First-principles data

aqueous cleavage of the Si-O bond of Si(OH)3-OAs(OH)2 (a cluster model of arsenic-doped oxide) by HF with H3PO4, 3 further explicit waters, etchant at 1 mol/L, its parts already together, associative path by ωB97M-V/C-PCM//B3LYP-D4 (remark: this method missed its lab check) → Gibbs energy of the product complex relative to the separated reactants (25 °C) -5.5 kJ/mol
Ge4Se3S (P-1), Ba on Ge's site, an ordered alloy, on the 2i site with 1 S + 2 Se neighbours at a mean 2.53 Å by DD-RSH-CAM → only stable charge 0.00 e
4H-SiC, vacancy–O defect pair (V(C)–O(C)), on the hexagonal site of C and the quasi-cubic site of C, net spin 1 μB at charge +1 and 0 μB at charge 0 by HSE06 (remark: such values missed their lab check) → emission width at 0 K (electron capture at charge +1) 0.41 eV, emission width at 0 K (hole capture at charge 0) 0.38 eV
monoclinic HfO2 (P21/c), Sr–N defect pair (Sr(Hf)–N(O)), charge +3, on the O site with 3 Hf at 2.04 to 2.14 Å, atom: N with 2 O at 1.27 to 1.29 Å, 2 Hf at 2.30 to 2.87 Å and 1 Sr at 2.71 Å, part of the defect by r2SCAN → Bader charge of N (ground state) 0.52 e
HfSiO4 (I41/amd), Si on Hf's site next to Si on Hf's site, charge +1, spin 1/2, about C1 symmetry, nucleus: Hf with 8 O at 2.11 to 2.28 Å, 4.55 Å from the atom with the most spin by HSE06 → net spin on the atom (in its Voronoi cell) 0.000 electrons
amorphous In-Ga-Zn oxide (In:Ga:Zn = 1:3:2), Zn atom (bonded to 4 O; 3.99 Å from the defect) at an O vacancy (charge 0; the missing O was bonded to 1 In, 1 Ga and 2 Zn; nearest metals In at 1.5 Å, Zn at 1.8 Å, Ga at 2.0 Å, Zn at 2.5 Å and Ga at 3.6 Å) by r2SCAN (remark: such values missed their lab check; a learned potential made the glass) → quadrupole coupling C_Q of ⁶⁷Zn 25.8 MHz, field-gradient asymmetry η 0.46
copper (111) (clean starting surface, added sulfur coverage 1.5 nm⁻²), recoil ejection of CuS from the surface, kick along the outward normal to the group CuS as a whole with ligands that it shared with its neighbours, which has 9 Cu-Cu and 2 S-Cu bonds to the surface and whose Cu lies 1.60 Å below the highest atom, 0.66 nm² cell at 0 K by r²SCAN+rVV10 on r²SCAN geometries (remark: the same calculation in r2SCAN missed its lab check on differences between elements' cohesive energies) → frozen-atom removal energy (to take neutral CuS far away with every atom frozen) 6.64 eV
As replacing Si near the interface of HfO2 over SiO2 on Si0.75Ge0.25(001) strained to the Si lattice, 3.1 Å into the Si0.75Ge0.25 from interface 1, the upper (001) face of Si0.75Ge0.25 against SiO2 by HISS (remark: one site in one model; shallow levels aren't counted) → stable charge across the gap of Si0.75Ge0.25 1 e
wurtzite BeO (P63mc), interstitial N, charge -1, no free-carrier scattering, 1e20 defects/cm³, averaged over directions by PBEsol (partly with r²SCAN force constants) + T-matrix and Boltzmann transport (remark: the same calculation in r2SCAN missed its lab check on dopants that give free carriers; the defect's scattering is probably a little low) → lattice thermal conductivity at 300 K (free paths limited by boundaries to 20 nm) 41.6 W/(m K), lattice thermal conductivity at 300 K (free paths limited by boundaries to 100 nm) 83.5 W/(m K), lattice thermal conductivity at 300 K (free paths limited by boundaries to 1000 nm) 127 W/(m K)
SiH3N(CH3)2 adsorbed on Co/Si-terminated CoSi(100) precovered with 0.6 iPr-dad per nm², 1.56 nm² cell, iPr-dad: 1,4-diisopropyl-1,4-diazabutadiene by RPBE//rev-vdW-DF2 (remark: the same calculation in rev-vdW-DF2 missed its lab check on clean surfaces; it may split as it lands) → adsorption energy (negative if bound) -0.45 eV
(101) surface of α-cristobalite SiO2 with a single-silanol density of 4.9 nm⁻², etch step (*NH)SiF2(CH3) + HF(g) + NH3(g) → *NH2 + NH3(g) + SiF3(CH3)(g) (HF breaking the last Si-N back bond, with NH3 as the proton's relay), 1.63 nm² cell by HSE06-D3(BJ)//r²SCAN+rVV10 (remark: r2SCAN+rVV10 missed its lab check on barriers; a lower path may exist; a proton is already shared or passed in the adsorbed state) → activation barrier (from the adsorbed state) 0.64 eV
Ge(111) with a monolayer of H (one on each outermost Ge atom), etch step (*Ge)3GeH + I(g) → (*Ge)3Ge• + HI(g) (I• taking H), 1.25 nm² cell by r²SCAN+rVV10 → change in the cell's outward dipole (after the step, with any gaseous product gone, from the surface before the step) -0.03 e Å